DFT results

MnBiS2Cl (010) (Pnma), 7.7-Å-thick slab by TASK (remark: not the ground state) -> net magnetization 1.00 μB per atom
FeB (Cmcm), point defect As_Fe, 1/12 substitution by r2SCAN meta-GGA -> mean density of states in a window of roughly ±0.4 eV centred on EF 0.535 states/eV per atom, spin polarization ratio near the Fermi energy -36.83 %, total magnetic moment per cell 19.57 μ_B, maximum site-projected spin moment 2.149 μ_B
Sr3TiFe2O9 (P-3m1) by r²SCAN+rVV10 -> mean density of states in a window of roughly ±0.4 eV centred on EF 0.089 states/eV per atom, spin polarization ratio near the Fermi energy 60.35 %, maximum site-projected spin moment 3.341 μ_B
MgCdZn4Te6 (P1), point defect H_i^×, periodic cell with 36 atoms by r²SCAN+D3(BJ)-ATM -> total magnetic moment per cell 1 μ_B, maximum site-projected spin moment 0.142 μ_B